Computed values

tetragonal CsAuCl3 perovskite in I4/mmm, holes by r2SCAN + SOC (remark: The undoped crystal's own electrons and holes change the coefficient by 10 μV/K or more up to 10¹⁸ per cm³ at 600 K and up to 10¹⁹ at 900 K, and the second set's often at heavier doping and lower temperature too. Those values, of which some even have their sign reversed, hang on the gap, and on giving electrons and holes the same relaxation time. r2SCAN usually makes a gap too narrow. HSE06 gives these bands a gap of 0.94 eV) => highest power factor over relaxation time (300 K) 15 ×10¹⁰ W/(m K² s), highest power factor over relaxation time (600 K) 39 ×10¹⁰ W/(m K² s), highest power factor over relaxation time (900 K) 56 ×10¹⁰ W/(m K² s)
chalcopyrite ZnGeAs2 in I-42d, n-type conduction by r2SCAN + SOC (remark: The undoped crystal's own electrons and holes change the coefficient by 10 μV/K or more up to 10¹⁸ per cm³ at 900 K, and the second set's often at heavier doping and lower temperature too. Those values hang on the gap, and on giving electrons and holes the same relaxation time. r2SCAN usually makes a gap too narrow. HSE06 gives these bands a gap of 0.96 eV) => highest power factor over relaxation time (with a coefficient of at least 100 microvolt per K, 300 K) 8.0 ×10¹⁰ W/(m K² s), highest power factor over relaxation time (with a coefficient of at least 100 microvolt per K, 600 K) 39 ×10¹⁰ W/(m K² s)
monoclinic F6 Hf1 K2 in C2/c, hole carriers by r2SCAN + SOC (remark: The holes are so heavy that they may hop rather than move in bands, which the calculation assumes) => highest power factor over relaxation time (300 K) 7.9 ×10¹⁰ W/(m K² s), highest power factor over relaxation time (600 K) 5.8 ×10¹⁰ W/(m K² s), highest power factor over relaxation time (900 K) 4.5 ×10¹⁰ W/(m K² s)
trigonal Ba2 Br1 H3 in P-3m1, hole carriers by HSE06 + SOC => highest power factor over relaxation time (300 K) 7.2 ×10¹⁰ W/(m K² s), highest power factor over relaxation time (600 K) 14 ×10¹⁰ W/(m K² s), highest power factor over relaxation time (900 K) 20 ×10¹⁰ W/(m K² s)